Calculated properties

Within r2SCAN+U, K3Fe2O4 in Fdd2 is found to have an average on-site IFC (K) of 55 N/m, an average on-site IFC (Fe) of 235 N/m and an average on-site IFC (O) of 147 N/m.